Simulation summary

Task: estimate the r2SCAN result for TlGaTi4O10 (I4/m).
Answer: net magnetic moment μ 0.0 μB/atom

Q: What does r2SCAN give for Zr3TaBN3 (Cmcm)?
A: The net magnetic moment μ is 0.0 μB/atom.